Within PBE, the (001) surface of InNbO4 (space group P2/c) (7.8 Å film) is found to have a mean distance to the nearest neighbour of 1.942 Å, a distance between the film's outermost nuclei of 6.898 Å and a shortest distance between two atoms of 1.816 Å. Within PBE, the (0001) surface plane of potassium oxide (K2O) (space group P-3, no. 147) (13.6 Å slab) is found to have a mean distance to the nearest neighbour of 2.630 Å, a distance between the film's outermost nuclei of 15.49 Å and a shortest distance between two atoms of 2.627 Å. Within LDA, an ordered HgSe0.5Te0.5(11-20) slab (space group P3m1, no. 156) (4.4 Å slab) is found to have a mean distance to the nearest neighbour of 2.580 Å, a distance between the film's outermost nuclei of 2.939 Å and a shortest distance between two atoms of 2.532 Å. Within PBEsol, the (11-20) surface of AgSbTe2 (space group R-3m) (4.3 Å film) is found to have a mean distance to the nearest neighbour of 2.700 Å, a distance between the film's outermost nuclei of 2.266 Å and a shortest distance between two atoms of 2.675 Å. Within PBE+D3(BJ), a 2D sheet of 3R-molybdenum diselenide (3L) is found to have a mean distance to the nearest neighbour of 2.527 Å, a height between the outermost atoms of 16.05 Å and a mean spacing of the layers of 6.348 Å. The (11-20) surface of SrCdF4 (space group R-3m) (5.9 Å film) was studied in PBEsol, where its mean distance to the nearest neighbour equals 2.312 Å, its distance between the film's outermost nuclei equals 4.058 Å and its shortest distance between two atoms equals 2.245 Å. a Mo5Ti(100) slab (space group P2/m, no. 10) (8.3 Å slab) was studied in PBE, where its mean distance to the nearest neighbour equals 2.585 Å, its distance between the film's outermost nuclei equals 6.866 Å and its shortest distance between two atoms equals 2.459 Å. Within r²SCAN, the (110) surface plane of aluminum nitride (AlN) (space group F-43m, no. 216) (6.2 Å slab) is found to have a mean distance to the nearest neighbour of 1.817 Å, a distance between the film's outermost nuclei of 4.594 Å and a shortest distance between two atoms of 1.780 Å. Within PBEsol, the (110) surface plane of gold (Au) (13.0 Å slab) is found to have a mean distance to the nearest neighbour of 2.840 Å, a distance between the film's outermost nuclei of 11.39 Å and a shortest distance between two atoms of 2.819 Å. A 2D sheet of MoSTe (space group Cm, no. 8) (1-layer slab) was studied in rVV10, where its mean distance to the nearest neighbour equals 2.534 Å, its height between the outermost atoms equals 3.886 Å, its lattice constant a equals 3.402 Å and its lattice constant b equals 17.52 Å. The (0001) surface plane of ruthenium (Ru) (6.4 Å slab) was studied in PBE, where its mean distance to the nearest neighbour equals 2.597 Å, its distance between the film's outermost nuclei equals 4.138 Å and its shortest distance between two atoms equals 2.597 Å. Within PBE, a (110)-oriented film of AuLuSn (t ≈ 7 Å, outermost Au atoms replaced with Hg) is found to have a mean distance to the nearest neighbour of 2.902 Å, a height between the outermost atoms of 5.410 Å and a distance from a replaced site to the nearest atom of the rest of the film of 2.918 Å. Within LDA, the (010) surface of Ga4AlAs5 (space group Cm) (4.0 Å film) is found to have a mean distance to the nearest neighbour of 2.383 Å, a distance between the film's outermost nuclei of 2.517 Å and a shortest distance between two atoms of 2.380 Å. A (11-20)-oriented film of Ga2Y (t ≈ 13 Å, outermost Ga atoms replaced with Si) was studied in PBE, where its mean distance to the nearest neighbour equals 2.672 Å, its height between the outermost atoms equals 10.66 Å and its distance from a replaced site to the nearest atom of the rest of the film equals 2.434 Å. Within PBE, a CuSe2Zn(11-20) slab (space group R3m, no. 160) (5.9 Å slab) is found to have a mean distance to the nearest neighbour of 2.371 Å, a distance between the film's outermost nuclei of 4.434 Å and a shortest distance between two atoms of 2.333 Å. A 2D sheet of Ta2Te (space group P4/nmm, no. 129) (2L) was studied in rev-vdW-DF2, where its mean distance to the nearest neighbour equals 2.882 Å, its height between the outermost atoms equals 18.67 Å and its mean spacing of the layers equals 10.95 Å. an IrO4W(100) slab (space group Cmmm, no. 65) (6.6 Å slab) was studied in PBE, where its mean distance to the nearest neighbour equals 1.936 Å, its distance between the film's outermost nuclei equals 6.360 Å and its shortest distance between two atoms equals 1.802 Å. a Co3Pd(100) slab (space group Imm2, no. 44) (5.1 Å slab) was studied in PBEsol, where its mean distance to the nearest neighbour equals 2.383 Å, its distance between the film's outermost nuclei equals 4.206 Å and its shortest distance between two atoms equals 2.349 Å. Al8C4O3S (space group R3m, no. 160) was studied in PBEsol, where its mean distance to the nearest neighbour equals 1.938 Å and its lattice constant a equals 6.534 Å. Within PBEsol, the (110) surface of AuIn2 (space group Fm-3m) (4.6 Å film) is found to have a mean distance to the nearest neighbour of 2.825 Å, a distance between the film's outermost nuclei of 2.461 Å and a shortest distance between two atoms of 2.825 Å. A 2D sheet of Ge2Sb2Se5 (space group P-3m1, no. 164) (1-layer slab) was studied in rev-vdW-DF2, where its mean distance to the nearest neighbour equals 2.806 Å, its height between the outermost atoms equals 13.43 Å and its lattice constant a equals 4.014 Å. Within r²SCAN, the (110) surface of TiVGe4 (space group F222) (6.4 Å film) is found to have a mean distance to the nearest neighbour of 2.505 Å, a distance between the film's outermost nuclei of 6.102 Å and a shortest distance between two atoms of 2.480 Å. A 2D sheet of ordered Ta2Se0.5S0.5 (space group P4mm, no. 99) (1-layer slab) was studied in PBE+D3(BJ), where its mean distance to the nearest neighbour equals 2.660 Å, its height between the outermost atoms equals 7.099 Å and its lattice constant a equals 3.332 Å. a Ge6NbTa2(001) slab (space group C222, no. 21) (13.5 Å slab) was studied in PBEsol, where its mean distance to the nearest neighbour equals 2.608 Å, its distance between the film's outermost nuclei equals 11.63 Å and its shortest distance between two atoms equals 2.558 Å.